Within r2SCAN+DMFT at 600 K with a fixed double counting, CoZn (No. 166) is found to have a magnetic-ion character at the poorer band edge in DMFT, set to 0 if gapless or if a wide band determines the gap of 0.00 %.
Within PBEsol+DMFT at 600 K with J = 0.2 eV and a fixed double counting, CaTi2C14S4 (No. 2) (j: 0.2, double counting: fixed, bands: pbesol, kelvin: 600) is found to have a magnetic-ion character at the poorer band edge in DMFT, set to 0 if gapless or if a wide band determines the gap of 0.00 %.